crystal & system & functional & remark & Ge(attacked)–O(leaving) distance [angstrom] & Ge(attacked)–N(molecule) distance [angstrom] & N–H distance (N from the molecule, H the transferred atom) [angstrom] & distance between the leaving-group oxygen and the transferring hydrogen [angstrom] \\
\hline
glassy GeO2 & reaction Ge-O + NH3 → Ge-NH2 + H-O of one molecule with one Ge-O bond, at one 1.76 Å bond picked as typical, with the attacked Ge bonded to O at 1.74, O at 1.75, O at 1.76 and O at 1.77 Å, and the leaving O to 2 Ge at an angle of 126° to the bond, at the transition state & r²SCAN+rVV10 & a learned potential made the glass; other bonds change too; the highest of 2 saddles; the attacked bond doesn't fully break; a higher saddle may lie on the way & 1.80 & 3.57 & 2.54 & 0.99 \\